Simulation summary

TASK predicts that IrCoAl2 (P4/mmm) has a net moment of 0.1 μB/atom.
Experiment gives unstrained YCo5 (CaCu5 type, P6/mmm) a saturation moment per atom of 1.39 μB (4.2 K). DFT-PBEsol predicts that YCo5 (P6/mmm) (+2.25% shear strain between [11-20] and [1-100]) has a net moment of 1.1 μB/atom.
DFT-HSE06 gives RhFeNi2O6 (R3) (R3 order with 50% unlike pairs) (remark: doubtful) a net moment of 0.7 μB/atom.
DFT-PBEsol predicts that Fe2Co3Cu3 (P-4m2) (-1% uniaxial strain along [110]) has a net moment of 1.3 μB/atom.
DFT-PBEsol predicts that LaCeCu2Ge2 (P-6m2) (on the lattice of LaCeCu2Si2) has a net moment of 0.1 μB/atom.
DFT (LDA) predicts that H2NiO2 (P-3m1) has a net moment of 0.4 μB/atom.
optB86b-vdW gives PdCo2PtGe2 (Amm2) (at 4.5 GPa) a net moment of 0.0 μB/atom.
TM gives MnNi5Al (P4/mmm) (remark: not the ground state) a net moment of 0.0 μB/atom.
r2SCAN+D3(BJ) gives HfTiVSe6 (Cm) a net moment of 0.1 μB/atom.
PBEsol+SOC predicts that Nd2AlNO3 (I4mm) has a net moment of 0.8 μB/atom.
DFT-PBEsol gives FeGa (Pm-3m) a net moment of 0.4 μB/atom.
DFT-HSE06 predicts that NpMn2Si2 (P4/mmm) has a net moment of 1.3 μB/atom.
MVS gives Gd2CrO6 (I-42m) a net moment of 1.6 μB/atom.
DFT-PBEsol predicts that NiGaGe2O6 (R3) (on the lattice of NiGaPb2O6) has a net moment of 0.2 μB/atom.
DFT (LDA) predicts that CrTiNbN3 (P3m1) (+2.25% biaxial strain in the (10-10) plane) has a net moment of 0.4 μB/atom.
r2SCAN+SOC gives SrMoF6 (Fm-3m) a net moment of 0.2 μB/atom.
DFT-HSE06 gives Y2V2O7 (Fd-3m) (at 3 GPa) a net moment of 0.2 μB/atom.
DFT-PBEsol gives InGaCuO4 (R3m) a net moment of 0.1 μB/atom.
DFT-PBEsol gives FeRhNi4 (Amm2) a net moment of 1.0 μB/atom.
vdW-DF-cx gives MnAgCuAl (F-43m) (+2% biaxial strain in the (001) plane) a net moment of 0.9 μB/atom.
PBEsol+SOC predicts that K2RuF6 (P-3m1) has a net moment of 0.2 μB/atom.
DFT-PBEsol gives Hf2Mn3Fe (R-3m) a net moment of 0.5 μB/atom.
r2SCAN+rVV10 predicts that KCoF3 (P4/mmm) has a net moment of 0.0 μB/atom.
DFT-HSE06 gives Ti2Ag2CoCuAl2 (P-4m2) a net moment of 0.2 μB/atom.
DFT-HSE06 predicts that U4Te3O4 (I4/mmm) (+3% uniaxial strain along [001]) has a net moment of 0.9 μB/atom.
PBEsol+SOC gives CrNi6Bi (P4/mmm) a net moment of 0.3 μB/atom.
DFT-PBEsol gives PuGe (Pnma) a net moment of 2.9 μB/atom.
DFT-r2SCAN predicts that TaMoCo4Al2 (P4/mmm) (+1.5% biaxial strain in the (001) plane, other dimensions held) has a net moment of 0.6 μB/atom.
DFT (LDA) predicts that CrAl (Fd-3m) (+3% biaxial strain in the (110) plane) has a net moment of 0.0 μB/atom.
DFT-r2SCAN predicts that NiCo6Ge (P-6m2) (+1.5% biaxial strain in the (0001) plane) has a net moment of 1.4 μB/atom.
DFT-r2SCAN gives Fe3PtPdNi7 (Fmmm) (Fmmm order with 100% unlike pairs) a net moment of 1.3 μB/atom.
DFT-PBEsol predicts that TaFe6Ga (P4/mmm) (+1.5% uniaxial strain along [001]) has a net moment of 1.4 μB/atom.